First-principles data

Fe3Pt6MnNi2 (space group C2/m) by GGA-PBEsol (remark: not the ground state) → bulk modulus 230 GPa